Task: estimate the rev-vdW-DF2//r²SCAN+rVV10 result for the reaction Mo(PhEt)2 → C16H19Mo* + H* (by C-H scission; Mo(PhEt)2 = bis(ethylbenzene)molybdenum) on wurtzite CoO(0001) with 5.7 bridging OH per nm² (a model of cobalt's native oxide) (1.40 nm² cell) (remark: r2SCAN+rVV10 missed its lab check on barriers; a lower path may exist; a spin crossing wasn't calculated; a structure isn't fully relaxed; this method nearly closes the oxide's gap).
Answer: Ea from the adsorbed state 1.63 eV and ETS relative to the separated reactants 0.74 eV

Task: estimate the optB88-vdW//r²SCAN+rVV10 result for the reaction Ru(EtCp)2 → C14H17Ru* + H* (by C-H scission; Ru(EtCp)2 = bis(ethylcyclopentadienyl)ruthenium) at a full inhibitor layer of bis(dimethylamino)dimethylsilane (bound by SiMe2(NMe2)2 + H* → SiC4H12N* + C2H7N; 2.0 per nm²), less one molecule per cell, on amorphous MoO3 with 4.1 × 10¹⁴ OH/cm² (model of Mo native oxide) (1.46 nm² surface unit cell) (remark: not checked against measurements; from a constrained structure, not a true saddle; one patch of a glass that a learned potential made; the adsorbed precursor is ionized, so this holds only at about one per cell).
Answer: Ea from the adsorbed state 1.43 eV

Task: estimate the optB88-vdW//r²SCAN+rVV10 result for the reaction MoO2Br* + H2 → MoHOBr(OH)* on a-TiO2 (4.1 OH/nm²) bearing O-MoO2Br* from O-H* + MoO2Br2 → O-MoO2Br* + HBr (1.46 nm² surface unit cell) (remark: not checked against measurements; one patch of a glass that a learned potential made; the precursor's own reaction is doubtful).
Answer: Ea from the adsorbed state 1.66 eV, ETS relative to the separated reactants 1.54 eV and ΔE_rxn (separated reactants → adsorbed products) 0.12 eV

Task: estimate the HSE06-D3(BJ)//r²SCAN+rVV10 result for the reaction RuEt(CO)2* + H2 → RuH(CO)2* + C2H6 on hydroxylated monoclinic ZrO2(-111), with 4.5 bridging OH per nm², carrying the product of O-H* + RuCpEt(CO)2 → O-RuEt(CO)2* + CpH (1.33 nm² surface unit cell) (remark: not checked against measurements; a higher saddle may lie on the way; the reference surface relaxed to a lower form).
Answer: Ea from the adsorbed state 0.54 eV and ETS relative to the separated reactants 0.43 eV

Task: estimate the optB88-vdW//r²SCAN+rVV10 result for the reaction Cl* + MoOCl4 → MoOCl5* (bound by one of its O in the place of that Cl) on chlorine-functionalized SiO2(101) in the α-cristobalite phase with 4.9 Cl per nm² (1.63 nm² surface unit cell) (remark: r2SCAN+rVV10 missed its lab check on barriers).
Answer: Ea from the adsorbed state 1.35 eV and ETS relative to the separated reactants 0.75 eV

Task: estimate the rev-vdW-DF2//r²SCAN+rVV10 result for the reaction Ru(chd)(CO)3 → C9H7O3Ru* + H* (by C-H scission; Ru(chd)(CO)3 = tricarbonyl(1,3-cyclohexadiene)ruthenium) on amorphous WO3 with 4.1 OH per nm² (a model of tungsten's native oxide) (1.46 nm² cell) (remark: r2SCAN+rVV10 missed its lab check on barriers; a higher saddle may lie on the way; an unconfirmed saddle; one patch of a glass that a learned potential made).
Answer: Ea from the adsorbed state 2.03 eV and ETS relative to the separated reactants 1.39 eV

Task: estimate the rev-vdW-DF2//r²SCAN+rVV10 result for the reaction Cu(hfac)2 → Cu(hfac)* + hfac* (Cu(hfac)2 = bis(hexafluoroacetylacetonato)copper) at a full inhibitor layer of aniline (bound by aniline → C6H6N* + ½ H2; 5.4 per nm²), less one molecule per cell, on clean (111) surface of copper (1.48 nm² surface unit cell) (remark: not checked against measurements; a lower path may exist; crowded by its periodic images; from a constrained structure, not a true saddle; other bonds change too).
Answer: Ea from the adsorbed state 5.46 eV

Q: What does ωB97M-V//r²SCAN+rVV10 give for the reaction C4H11O3Si* + H* → Si(nBu)(OH)3 at a full inhibitor layer of butyltrihydroxysilane (bound by Si(nBu)(OH)3 + OH* → SiC4H11O3* + H2O; 4.2 per nm²) on amorphous HfO2 surface with an OH density of 6.7 nm⁻² (1.19 nm² surface unit cell) (remark: r2SCAN+rVV10 missed its lab check on layers' densities and losses; one patch of a glass that a learned potential made; the reference surface relaxed to a lower form)?
A: The reaction barrier is 0.96 eV, the ΔE_rxn (adsorbed products) is 0.32 eV, the energy of reaction to the separated products is 2.70 eV and the gaseous product desorption energy is 2.37 eV.

Task: estimate the optB88-vdW//r²SCAN+rVV10 result for the reaction BuSH → SH* + C4H9* (BuSH = butanethiol) on bare NiAl(110) surface (0.92 nm² surface unit cell) (remark: r2SCAN+rVV10 missed its lab check on barriers).
Answer: Ea from the adsorbed state 1.06 eV and ETS relative to the separated reactants 0.21 eV

Task: estimate the r²SCAN+rVV10 result for the reaction N-H* + Ru(dmbd)(CO)3 → N-Ru(CO)3(dmbd·H)* (Ru(dmbd)(CO)3 = tricarbonyl(2,3-dimethylbutadiene)ruthenium) on (0001) surface of β-Si3N4 bearing 6.0 Si-H bonds and 6.0 NH groups per square nanometer (1.50 nm² surface unit cell) (remark: this method missed its lab check on barriers; a lower path may exist).
Answer: Ea from the adsorbed state 3.20 eV and ETS relative to the separated reactants 2.57 eV

Q: What does optB88-vdW//r²SCAN+rVV10 give for the reaction C5H7O2* + H2O → Hacac + OH* at a full inhibitor layer of acetylacetone (enol) (bound by Hacac → C5H7O2* + ½ H2; 2.4 per nm²) on bare Pt(111) (1.67 nm² cell) (remark: r2SCAN+rVV10 missed its lab check on layers' densities and losses; a higher saddle may lie on the way)?
A: The Ea from the adsorbed state is 1.42 eV and the ETS relative to the separated reactants is 1.03 eV.

Task: estimate the optB88-vdW//r²SCAN+rVV10 result for the reaction Rh(acac)3 → C15H20O6Rh* + H* (by C-H scission; Rh(acac)3 = tris(acetylacetonato)rhodium) on clean (0001) surface of ruthenium (1.57 nm² surface unit cell) (remark: r2SCAN+rVV10 missed its lab check on barriers; crowded by its periodic images; the adsorbed molecule has a nearly broken bond).
Answer: Ea from the adsorbed state 0.89 eV